Calculated properties

amorphous form of InGaZnO4, O atom (bonded to 2 In and 2 Zn; 3.60 Å from the defect) at interstitial H (charge -1; as a hydroxyl; nearest metals Ga at 2.7 Å, In at 2.8 Å, In at 2.8 Å, Zn at 2.9 Å and In at 2.9 Å) | r²SCAN (remark: not checked against measurements; a learned potential made the glass; it may ionize in a larger cell; metals trap two of the electrons, and in HSE06 such forms are almost never as stable as charge +1; without the cell's charged background, about 0.2 eV higher per unit of positive charge; with the core hole its sign may differ) | initial-state O 1s binding-energy shift (relative to its element's mean in the defect-free film): -0.45 eV | initial-state O 1s binding-energy shift (relative to the same atom without the defect): 0.10 eV
amorphous mixed oxide of indium, gallium and zinc in the atomic proportions 4:2:3, O atom (bonded to 4 In; 3.95 Å from the defect) at an O vacancy holding two H (charge +2; as one H on metal and a hydroxyl; the missing O was bonded to 1 In, 1 Ga and 2 Zn; nearest metals Ga at 1.8 Å, Zn at 2.1 Å, In at 2.5 Å, Zn at 2.9 Å and Zn at 3.5 Å) | r²SCAN (remark: not checked against measurements; a learned potential made the glass; without the cell's charged background, about 0.2 eV higher per unit of positive charge; with the core hole its sign may differ) | initial-state O 1s binding-energy shift (relative to its element's mean in the defect-free film): -0.43 eV | initial-state O 1s binding-energy shift (relative to the same atom without the defect): 0.03 eV